First-principles data

Calculations on O6 Ta1 Ti1 V1 (space group No. 102) with r2SCAN+U yield an energy of formation of -3.07 eV per atom.
Calculations on IrO3 (space group P6322) with r²SCAN yield an energy of formation of -0.61 eV per atom.